Computed values

disordered RuO$_2$ adlayer on Ru(0001) with surface OH coverage of 3.8 per nm² (model of native RuOx on Ru), reaction HfCp2Cl2 → Hf(C5H5)Cl2* + C5H5* (with further changes of bonds; HfCp2Cl2 = dichlorobis(cyclopentadienyl)hafnium), 1.57 nm² cell, gas at 10 Pa by transition-state theory on optB88-vdW//r²SCAN+rVV10 (remark: r2SCAN+rVV10 missed its lab check on sticking probabilities; a lower path may exist; includes a rearrangement of the surface; its electronic state is in doubt; one patch of a glass that a learned potential made; other bonds change too; the product can fall back, so it assumes a further step that takes 1 s; with estimated vibrations) → base-10 logarithm of the per-site net rate in s⁻¹ at 150 °C, assuming no competing reactions 2.6, base-10 logarithm of the per-site net rate in s⁻¹ at 250 °C, assuming no competing reactions 1.5, base-10 logarithm of the per-site net rate in s⁻¹ at 350 °C, assuming no competing reactions -1.0, base-10 logarithm of the per-site net rate in s⁻¹ at 450 °C, assuming no competing reactions -2.8
bare Mo(110) surface, full inhibitor layer of benzenethiol (bound by PhSH → C6H5S* + ½ H2), 1.54 nm² cell, 2.0 molecules per nm² by r²SCAN+rVV10 (remark: this method missed its lab check on layers' densities and losses) → average energy change of the reaction per molecule -4.86 eV